DFT results

chlorine-assisted activation HI* + Cl* → HCl* + I* on Ru(0001) precovered with 7.9 Cl per nm² (surface cell area 1.02 nm²) was studied in r²SCAN+rVV10//rev-vdW-DF2 (remark: not checked against measurements; an adsorbed state may be short-lived), where its energy of reaction with all species adsorbed separately equals -0.47 eV.
the elementary step CH2N* + * → CH2* + N* on Mo(321) was studied in rev-vdW-DF2 (remark: not checked against measurements), where its energy of reaction with all species adsorbed separately equals -0.16 eV.